Calculated properties

Task: estimate the PBEsol result for Nb<sub>3</sub>InN (Cmcm).
Answer: DOS within ~0.2 eV of E<sub>F</sub> 0.683 states/eV per atom, G<sub>H</sub> 60.07 GPa, VRH Young's modulus 162.1 GPa, polycrystalline Poisson's ratio ν (Hill average) 0.349, polycrystalline longitudinal sound velocity 5.478 km/s and aggregate shear-wave velocity V<sub>S</sub> 2.639 km/s

Task: estimate the r2SCAN result for HgAsSb (P3m1) (+2% biaxial strain in the (0001) plane).
Answer: computed bandgap 0.0 eV

Task: estimate the optPBE-vdW result for CdZnGe2As4 (I-4) (+1.6% uniaxial strain along [001], other dimensions held).
Answer: strain-induced change in total energy 1.470 meV per atom and uniaxial stress (+ tensile, − compressive) 1.194 GPa

Q: What does r2SCAN give for MnAl2 (P4/mmm) (spins parallel) (remark: doubtful)?
A: The volume per atom is 16 Å³/atom.